Computed values

ScTi5N6 (C2/m, No. 12); WC; calculated band gap: 0.0 eV
YRh2GeP (I4mm, No. 107); HSE06; calculated band gap: 0.0 eV
GaBiSe2 (R-3m, No. 166), at the lattice parameters of GaBiTe2; HSE06; calculated band gap: 0.5 eV
InGaAl3Sb5 (Cm); GAM; calculated band gap: 0.2 eV